{"compound": "Hf3C2", "space_group": "R-3m", "system": "(11-20) surface, 8.2 Å film", "method": "DFT-r2SCAN", "DOS near E_F (about ±0.2 eV) [states/eV per atom]": 0.527}
{"compound": "Mg4PdAl", "system": "(100) film, about 10 Å thick, with In for the outermost Mg", "method": "DFT-PBEsol", "DOS near E_F (about ±0.2 eV) [states/eV per atom]": 0.399}
{"compound": "Ti4Ru5Al", "space_group": "P4/mmm", "system": "(101) surface, 11.9 Å film", "method": "DFT-HSE06", "DOS near E_F (about ±0.2 eV) [states/eV per atom]": 0.229}
{"compound": "HfZrSn (10-10)", "space_group": "P-62m", "system": "thickness t = 6.7 Å", "method": "DFT-r2SCAN", "DOS near E_F (about ±0.2 eV) [states/eV per atom]": 1.271}
{"compound": "Ca2ScCu9 (100)", "space_group": "C2/m", "system": "thickness t = 4.1 Å", "method": "vdW-DF2", "remark": "doubtful", "DOS near E_F (about ±0.2 eV) [states/eV per atom]": 0.649}
{"compound": "Ti2Ni3Cu3", "space_group": "R32", "method": "DFT (LDA)", "DOS near E_F (about ±0.2 eV) [states/eV per atom]": 0.490}
{"compound": "Ca5LaN4 (010)", "space_group": "C2/m", "system": "thickness t = 5.4 Å", "method": "WC", "DOS near E_F (about ±0.2 eV) [states/eV per atom]": 0.233}
{"compound": "Ti3Ru4Zn", "space_group": "R-3m", "method": "DFT-PBEsol", "DOS near E_F (about ±0.2 eV) [states/eV per atom]": 0.619, "G_Hill [GPa]": 96.51, "VRH Young's modulus [GPa]": 253.7, "elastic stiffness c11 [GPa]": 357.3, "elastic stiffness c12 [GPa]": 167.0, "elastic stiffness c13 [GPa]": 161.7}
{"compound": "FeNi6 (11-20)", "space_group": "R-3", "system": "thickness t = 9.8 Å", "method": "DFT-HSE06", "DOS near E_F (about ±0.2 eV) [states/eV per atom]": 0.267, "spin polarization around the Fermi energy [%]": -12.73, "maximum local spin moment [μ_B]": 3.477}
{"compound": "Ni3Al", "space_group": "Pmmn", "system": "(001) surface, 8.6 Å film", "method": "SCAN+rVV10", "DOS near E_F (about ±0.2 eV) [states/eV per atom]": 1.210}
{"compound": "YMn2Ga4", "space_group": "I4/mmm", "method": "DFT-r2SCAN", "DOS near E_F (about ±0.2 eV) [states/eV per atom]": 0.482, "spin polarization around the Fermi energy [%]": -21.26, "maximum local spin moment [μ_B]": 3.563}
{"compound": "Mo5Ag", "space_group": "C2/m", "system": "(100) surface, 7.7 Å film", "method": "HISS", "DOS near E_F (about ±0.2 eV) [states/eV per atom]": 0.534}
{"compound": "Au2Zn3 (010)", "space_group": "Fdd2", "system": "thickness t = 13.2 Å", "method": "DFT-PBEsol", "remark": "doubtful", "DOS near E_F (about ±0.2 eV) [states/eV per atom]": 0.267}
{"compound": "Ti3Cu2Al4 (001)", "space_group": "C2/m", "system": "thickness t = 13.5 Å", "method": "DFT (LDA)", "DOS near E_F (about ±0.2 eV) [states/eV per atom]": 0.599}
{"compound": "YScIrZn", "space_group": "F-43m", "method": "optB88-vdW", "DOS near E_F (about ±0.2 eV) [states/eV per atom]": 0.562, "average Fermi velocity [10⁵ m/s]": 5.309}
{"compound": "LuSn2", "space_group": "Cmcm", "method": "r2SCAN+SOC", "DOS near E_F (about ±0.2 eV) [states/eV per atom]": 0.393}